Calculated properties

Within r²SCAN+rVV10, an I atom (bonded to Ti, and to 3 Mo of the surface; one of 2 alike) of intact adsorbed TiI4 on clean Mo(110) surface (at a coverage of 0.89/nm²) (remark: partly dissociated, with a bond stretched by over 18%; at best metastable, as a reacted form is lower) is found to have an interatomic distance between bonded I and Ti atoms of 3.01 Å, a minimum I–Mo bond distance to the substrate of 2.84 Å, a longest I–Mo bond length to the surface of 2.93 Å and a vertical distance above the highest heavy atom of the adsorbate-free surface of 2.4 Å.